According to r2SCAN, C segregant at the N-terminated Ir(111)/TiN(111) coincidence interface (site of lowest segregation energy, one solute atom per 1.02 nm², near-coincidence match of 16:13 surface cells, in-plane rotation 13.9°, misfit accommodated by straining TiN 0.8% and 0.8%) (remark: an idealized interface, with no sites tried inside the TiN) has a shortest C-N distance from the solute of 1.23 Å, a Q_Bader(C solute) of 0.72 e and a Voronoi volume of the C solute of 15.4 Å^3.